DFT results

At the HSE06 level, interstitial H near the interface of Al2O3 on GaN(0001) (1.3 Å into the GaN from interface 1, the Ga face, (0001), of GaN against Al2O3, bonded to 1 N at charge +1, bonded to 1 Ga at charge -1) (remark: one site in one model; a metastable level; the H stays a proton, with its electrons on the stack's own atoms; its depth differs with its charge; this method missed its lab check; includes rebonding) shows an ε_vert(-1→0) − E_VBM(GaN) of 0.53 eV, a reorganization energy in the final charge state, q = -1 → 0 of 1.55 eV and a configuration-coordinate difference ΔQ between the 0 and -1 charge states of 9.8 amu^½ Å.
At the HSE06 level, nitrogen vacancy near the SiO2/GaN(1-100) interface (3.4-Å depth into GaN relative to interface 2, bonded to 4 Ga atoms) (remark: one site in one model; a metastable level; this method missed its lab check) shows an ε_vert(+2→+1) − E_VBM(GaN) of 1.53 eV, a reorganization energy in the final charge state, q = +2 → +1 of 1.03 eV, an ε_vert(+1→+2) − E_VBM(GaN) of -0.26 eV, a reorganization energy in the final charge state, q = +1 → +2 of 0.76 eV and a configuration-coordinate difference ΔQ between the +2 and +1 charge states of 4.3 amu^½ Å.